{"compound": "reaction of HF with GeH₂(SiH₃)–SiH₃ (model compound for SiGe) that cleaves the Ge–Si linkage in aqueous solution", "system": "no explicit water beyond the model, etchant concentration 1 mol·L⁻¹, direct mechanism, no adduct formed", "method": "r²SCAN-D4/SMD//B3LYP-D4", "remark": "this method missed its lab check", "Gibbs free energy of association of the separated reactants into the reactant complex at 25 °C [kJ mol⁻¹]": 21.4, "ΔG‡ relative to separated reactants (Ge-F forming, Ge-Si breaking, H transfer, 25 °C) [kJ mol⁻¹]": 185.2, "relative Gibbs energy of the post-reaction complex (25 °C, separated reactants as zero) [kJ mol⁻¹]": -4.7}
{"compound": "aqueous oxidation of the Ge-Ge bond of Ge(OGeH3)2(GeH3)-GeH3 (a cluster model of germanium under its native oxide) by H2O2", "system": "3 additional explicit water molecules, 1 M etchant, stepwise oxidation", "method": "ωB97M-V/SMD//B3LYP-D4", "remark": "this method missed its lab check", "Gibbs free energy of association of the separated reactants into the reactant complex at 25 °C [kJ mol⁻¹]": 18.3, "ΔG of the adduct intermediate with respect to the separate reactants at 25 °C [kJ mol⁻¹]": 87.8, "ΔG(TS2) vs. separated reactants (Ge–O forming, Ge–Ge and O–O breaking, 25 °C) [kJ mol⁻¹]": 130.9, "relative Gibbs energy of the post-reaction complex (25 °C, separated reactants as zero) [kJ mol⁻¹]": -366.0}
{"compound": "oxidation of the Si–Ge bond in SiH(GeH₃)₂-GeH₃ (a cluster model of SiGe) by aqueous H₂O₂ in the presence of HCl", "system": "3 extra explicit H2O, preassociated etchant at 1 mol/L, concerted oxidation", "method": "PBE0-D3(BJ)/SMD//B3LYP-D4", "remark": "this method missed its lab check", "Gibbs free energy of association of the separated reactants into the reactant complex at 25 °C [kJ mol⁻¹]": 24.0, "TS free energy vs. isolated reactants (Si-O and Ge-O made, Si-Ge and O-O broken, with 2 H transfers) at 25 °C [kJ mol⁻¹]": 133.4, "relative Gibbs energy of the post-reaction complex (25 °C, separated reactants as zero) [kJ mol⁻¹]": -378.1}
{"compound": "the aqueous cleavage of the Si-O bond of Si(CH3)(OH)2-OSiH3 (a cluster model of a low-k organosilicate) by HF", "system": "2 further explicit waters, etchant at 1 mol/L, associative path", "method": "r²SCAN-D4/SMD//B3LYP-D4", "remark": "this method missed its lab check", "Gibbs free energy of association of the separated reactants into the reactant complex at 25 °C [kJ mol⁻¹]": 13.1, "Gibbs activation energy ΔG‡ of TS1 measured from the separate reactants (2 H transfers with formation of the Si-F bond, 25 °C) [kJ mol⁻¹]": 56.8, "Gibbs free energy at 25 °C of adduct intermediate Int1 referenced to the infinitely separated reactants [kJ mol⁻¹]": 54.8, "relative Gibbs energy of TS2 (2 H transfers, 25 °C, separated reactants = 0) [kJ mol⁻¹]": 54.0, "relative Gibbs energy of the adduct INT2 (25 °C, separated reactants as zero) [kJ mol⁻¹]": 42.0, "relative Gibbs energy of the post-reaction complex (25 °C, separated reactants as zero) [kJ mol⁻¹]": 5.0}
{"compound": "wet-etch cleavage of the Si-C bond of Si(OH)₃-CF₃ by HF₂⁻ in water (cluster stand-in for an as-deposited or plasma-exposed low-k film)", "system": "3 added explicit waters, c(etchant) = 1 mol/L, along the associative path", "method": "PBE0-D3(BJ)/SMD//B3LYP-D4", "remark": "this method missed its lab check", "Gibbs free energy of association of the separated reactants into the reactant complex at 25 °C [kJ mol⁻¹]": -0.5, "relative Gibbs energy of TS1 (Si-F bond forming and H transfer, 25 °C, separated reactants taken as zero) [kJ mol⁻¹]": 19.7, "ΔG of the adduct intermediate with respect to the separate reactants at 25 °C [kJ mol⁻¹]": -5.7, "ΔG of TS2 vs. separated reactants (Si–C cleavage + H transfer, 25 °C) [kJ mol⁻¹]": 62.0, "relative Gibbs energy of the post-reaction complex (25 °C, separated reactants as zero) [kJ mol⁻¹]": -110.0}
{"compound": "Si-O bond-breaking step in wet etching of low-k OSG (modeled by the Si(CH₃)(OH)₂-OSi(OH)₃ cluster) by H₃PO₄ plus H₃O⁺ in water", "system": "microsolvated by 3 additional H2O, c(preassociated etchant) = 1 mol/L, associative path", "method": "ωB97M-V/SMD//B3LYP-D4", "remark": "this method missed its lab check", "Gibbs free energy of association of the separated reactants into the reactant complex at 25 °C [kJ mol⁻¹]": 16.7, "relative Gibbs energy of TS1 (Si-O bond forming and H transfer, 25 °C, separated reactants taken as zero) [kJ mol⁻¹]": 57.2, "Gibbs free energy at 25 °C of adduct intermediate Int1 referenced to the infinitely separated reactants [kJ mol⁻¹]": 47.2, "ΔG of TS2 vs. separated reactants (H transfer, 25 °C) [kJ mol⁻¹]": 72.2, "relative Gibbs energy of the adduct INT2 (25 °C, separated reactants as zero) [kJ mol⁻¹]": 71.1, "G_rel of the 3rd TS (Si-O bond-breaking step, T = 25 °C, zero at isolated reactants) [kJ mol⁻¹]": 78.6}
{"compound": "aqueous Si-N scission of Si(NH₂)₂(OH)-NH₂ (SiN cluster model) by 2 HF", "system": "microsolvated by 3 additional H2O, c(preassociated etchant) = 1 mol/L, associative path", "method": "ωB97M-V/C-PCM//B3LYP-D4", "remark": "this method missed its lab check", "Gibbs free energy of association of the separated reactants into the reactant complex at 25 °C [kJ mol⁻¹]": -10.5, "Gibbs free energy change at 25 °C from the separated reactants to transition state 1 (Si-F bond-forming step) [kJ mol⁻¹]": 5.9, "Gibbs free energy at 25 °C of adduct intermediate Int1 referenced to the infinitely separated reactants [kJ mol⁻¹]": -49.7, "ΔG of TS2 vs. separated reactants (H transfer, 25 °C) [kJ mol⁻¹]": -41.3, "relative Gibbs energy of the adduct INT2 (25 °C, separated reactants as zero) [kJ mol⁻¹]": -89.1, "G_rel of the 3rd TS (Si-N bond-breaking step, T = 25 °C, zero at isolated reactants) [kJ mol⁻¹]": -45.4}
{"compound": "cleavage of Si(SiH₃)₂(OH)-H at the Si-H bond by OH⁻ in the presence of N(CH₃)₄⁺ in aqueous solution, as a model of silicon", "system": "microsolvated by 3 additional H2O, c(preassociated etchant) = 1 mol/L, associative path", "method": "PBE0-D3(BJ)/SMD//B3LYP-D4", "remark": "this method missed its lab check", "Gibbs free energy of association of the separated reactants into the reactant complex at 25 °C [kJ mol⁻¹]": -21.4, "relative Gibbs energy of TS1 (Si-O bond forming and H transfer, 25 °C, separated reactants taken as zero) [kJ mol⁻¹]": 30.4, "Gibbs free energy at 25 °C of adduct intermediate Int1 referenced to the infinitely separated reactants [kJ mol⁻¹]": 9.2, "free energy of intermediate 2, with the bond cleaved and a new group on the centre, relative to the isolated reactants at 25 °C [kJ mol⁻¹]": 13.1, "relative Gibbs energy of the post-reaction complex (25 °C, separated reactants as zero) [kJ mol⁻¹]": -87.4}
{"compound": "the aqueous cleavage of the Al-P bond of Al(OH)2(H2O)-PH2 (a cluster model of AlP) by H3PO4", "system": "3 further explicit waters, etchant at 1 mol/L, a path on which the metal first binds the new group", "method": "r²SCAN-D4/SMD//B3LYP-D4", "remark": "this method missed its lab check; includes the metal's uptake of water; the metal may hold too few waters", "Gibbs free energy of association of the separated reactants into the reactant complex at 25 °C [kJ mol⁻¹]": -29.4, "G(first intermediate) − G(separated reactants) at 25 °C (intermediate with the bond intact and a new non-water group on the metal) [kJ mol⁻¹]": -9.0, "Gibbs free energy of the second intermediate (bond intact, new non-water ligand on the metal) relative to the separated reactants at 25 °C [kJ mol⁻¹]": -47.8, "free energy of the H-transfer transition state TS3 relative to the isolated reactants at 25 °C [kJ mol⁻¹]": -28.2, "third-intermediate free energy relative to infinitely separated reactants (non-water ligand added to the metal, bond still intact, T = 25 °C) [kJ mol⁻¹]": -102.1, "relative Gibbs energy of the post-reaction complex (25 °C, separated reactants as zero) [kJ mol⁻¹]": -122.1}
{"compound": "aqueous cleavage of the Ge-Ge bond of GeH(GeH₃)(OH)-GeH₃ (a cluster model of germanium) by HF with H₃O⁺", "system": "microsolvated by 3 additional H2O, c(preassociated etchant) = 1 mol/L, associative path", "method": "ωB97M-V/SMD//B3LYP-D4", "remark": "this method missed its lab check", "Gibbs free energy of association of the separated reactants into the reactant complex at 25 °C [kJ mol⁻¹]": 7.4, "relative Gibbs energy of TS1 (Ge-F bond forming and H transfer, 25 °C, separated reactants taken as zero) [kJ mol⁻¹]": 7.9, "Gibbs free energy at 25 °C of adduct intermediate Int1 referenced to the infinitely separated reactants [kJ mol⁻¹]": 3.7, "G_rel of the second TS (Ge–Ge bond rupture, 25 °C, zero at the isolated reactants) [kJ mol⁻¹]": 139.3, "free energy of intermediate 2, with the bond cleaved and a new group on the centre, relative to the isolated reactants at 25 °C [kJ mol⁻¹]": 139.0, "relative Gibbs energy of the post-reaction complex (25 °C, separated reactants as zero) [kJ mol⁻¹]": -10.0}
{"compound": "reaction of H₃PO₄ with Si(OSiH₃)F₂–OSiH₃ (model compound for SiO₂) that cleaves the Si–O linkage in aqueous solution", "system": "+1 explicit H2O, [etchant] = 1 M, associative route", "method": "r²SCAN-D4/SMD//B3LYP-D4", "remark": "this method missed its lab check", "Gibbs free energy of association of the separated reactants into the reactant complex at 25 °C [kJ mol⁻¹]": 25.8, "Gibbs free energy change at 25 °C from the separated reactants to transition state 1 (Si-O bond-forming step) [kJ mol⁻¹]": 36.3, "ΔG of the adduct intermediate with respect to the separate reactants at 25 °C [kJ mol⁻¹]": 27.5, "relative Gibbs energy of TS2 (Si-O cleavage and H transfer, 25 °C, separated reactants = 0) [kJ mol⁻¹]": 46.0, "relative Gibbs energy of the post-reaction complex (25 °C, separated reactants as zero) [kJ mol⁻¹]": 32.8}
{"compound": "aqueous-phase Si-N cleavage by HF + H₃PO₄ in Si(OH)₂F-NHSiH₃ (SiN cluster model)", "system": "microsolvated by 3 additional H2O, c(preassociated etchant) = 1 mol/L, associative path", "method": "ωB97M-V/SMD//B3LYP-D4", "remark": "this method missed its lab check", "Gibbs free energy of association of the separated reactants into the reactant complex at 25 °C [kJ mol⁻¹]": 12.9, "Gibbs free energy change at 25 °C from the separated reactants to transition state 1 (Si-O bond-forming step) [kJ mol⁻¹]": 50.7, "Gibbs free energy at 25 °C of adduct intermediate Int1 referenced to the infinitely separated reactants [kJ mol⁻¹]": 4.5, "ΔG‡ of TS2 (Si–F bond making with H transfer, 25 °C) measured from the separated reactants [kJ mol⁻¹]": 48.1, "relative Gibbs energy of the adduct INT2 (25 °C, separated reactants as zero) [kJ mol⁻¹]": -11.5, "G_rel of the 3rd TS (Si-O bond-breaking step, T = 25 °C, zero at isolated reactants) [kJ mol⁻¹]": 6.5}
{"compound": "GeH₂(SiH₃)-H + NH₂O⁻ (aqueous Ge-H cleavage, SiGe cluster model)", "system": "3 added explicit waters, c(etchant) = 1 mol/L, along the associative path", "method": "ωB97M-V/SMD//B3LYP-D4", "remark": "this method missed its lab check", "Gibbs free energy of association of the separated reactants into the reactant complex at 25 °C [kJ mol⁻¹]": 29.2, "ΔG of the adduct intermediate with respect to the separate reactants at 25 °C [kJ mol⁻¹]": 79.2, "free energy of the second transition state (Ge–H bond breaking and hydrogen transfer) with respect to the isolated reactants at 25 °C [kJ mol⁻¹]": 122.8, "relative Gibbs energy of the post-reaction complex (25 °C, separated reactants as zero) [kJ mol⁻¹]": 21.6}
{"compound": "cleavage of the Si–Ge bond by aqueous HF₂⁻ in the Si(GeH₃)(SiH₃)(OH)-GeH₃ cluster model of SiGe", "system": "3 added explicit waters, c(etchant) = 1 mol/L, along the associative path", "method": "r²SCAN-D4/SMD//B3LYP-D4", "remark": "this method missed its lab check", "Gibbs free energy of association of the separated reactants into the reactant complex at 25 °C [kJ mol⁻¹]": 12.7, "Gibbs activation energy ΔG‡ of TS1 measured from the separate reactants (2 H transfers with formation of the Si-F bond, 25 °C) [kJ mol⁻¹]": 48.3, "Gibbs free energy at 25 °C of adduct intermediate Int1 referenced to the infinitely separated reactants [kJ mol⁻¹]": 31.6, "free energy of intermediate 2, with the bond cleaved and a new group on the centre, relative to the isolated reactants at 25 °C [kJ mol⁻¹]": 43.5, "relative Gibbs energy of the post-reaction complex (25 °C, separated reactants as zero) [kJ mol⁻¹]": -67.8}
{"compound": "low-k organosilicate cluster model Si(CH₃)₂O(SiH₂O)₃ (ring), Si-O bond of Si(CH₃)₂-O, aqueous cleavage by HF", "system": "3 added explicit waters, c(etchant) = 1 mol/L, along the associative path", "method": "r²SCAN-D4/SMD//B3LYP-D4", "remark": "this method missed its lab check", "Gibbs free energy of association of the separated reactants into the reactant complex at 25 °C [kJ mol⁻¹]": 30.4, "ΔG of the adduct intermediate with respect to the separate reactants at 25 °C [kJ mol⁻¹]": 92.2, "relative Gibbs energy of the post-reaction complex (25 °C, separated reactants as zero) [kJ mol⁻¹]": 20.1}
{"compound": "the aqueous cleavage of the B-O bond of B(OH)2-OSi(OH)3 (a cluster model of borosilicate glass) by HF", "system": "2 further explicit waters, etchant at 1 mol/L, associative path", "method": "DLPNO-CCSD(T)/CBS//B3LYP-D4 plus ωB97M-V/SMD solvation", "remark": "this method missed its lab check", "Gibbs free energy of association of the separated reactants into the reactant complex at 25 °C [kJ mol⁻¹]": 25.0, "relative Gibbs energy of TS1 (B-F bond forming and H transfer, 25 °C, separated reactants taken as zero) [kJ mol⁻¹]": 69.7, "Gibbs free energy at 25 °C of adduct intermediate Int1 referenced to the infinitely separated reactants [kJ mol⁻¹]": 36.8, "relative Gibbs energy of the adduct INT2 (25 °C, separated reactants as zero) [kJ mol⁻¹]": 40.1, "G_rel of the 3rd TS (B-O bond-breaking step, T = 25 °C, zero at isolated reactants) [kJ mol⁻¹]": 49.7, "relative Gibbs energy of the post-reaction complex (25 °C, separated reactants as zero) [kJ mol⁻¹]": 12.4}